{"formula": "HfGeO4", "sg": "I41/a", "xc": "r²SCAN", "valence-band separation E_v1 − E_v2 [eV]": 0.00}
{"formula": "C5H16Cl2MgO9P2", "sg": "P-1", "xc": "r2SCAN+rVV10", "valence-band separation E_v1 − E_v2 [eV]": 0.00}
{"formula": "C10H16CuIN4S2", "sg": "C2/c", "xc": "r2SCAN+rVV10", "valence-band separation E_v1 − E_v2 [eV]": 0.00}
{"formula": "C15H10Cl2O", "sg": "P-1", "xc": "r2SCAN+rVV10", "valence-band separation E_v1 − E_v2 [eV]": 0.02}
{"formula": "C10H18CaCl2F2N2O4", "sg": "P21", "xc": "r2SCAN+rVV10", "valence-band separation E_v1 − E_v2 [eV]": 0.00}
{"formula": "BaLiLuS3", "sg": "Cmcm", "xc": "r²SCAN", "valence-band separation E_v1 − E_v2 [eV]": 0.01}
{"formula": "W3MoSe4S4", "sg": "P-6m2", "xc": "r2SCAN+rVV10", "valence-band separation E_v1 − E_v2 [eV]": 0.07}
{"formula": "As2HgNa2Rb2", "sg": "R-3m", "xc": "r2SCAN+rVV10", "valence-band separation E_v1 − E_v2 [eV]": 0.00}
{"formula": "K4O7P2", "sg": "P63/mmc", "xc": "r²SCAN", "valence-band separation E_v1 − E_v2 [eV]": 0.00}
{"formula": "Br2Pb2Se", "sg": "R-3m", "xc": "r2SCAN+rVV10", "valence-band separation E_v1 − E_v2 [eV]": 0.89}
{"formula": "Cl6Cs2Po", "sg": "Fm-3m", "xc": "r2SCAN+rVV10", "valence-band separation E_v1 − E_v2 [eV]": 0.46}
{"formula": "ferroelectric H8N2O4S", "xc": "r2SCAN+rVV10", "valence-band separation E_v1 − E_v2 [eV]": 0.00}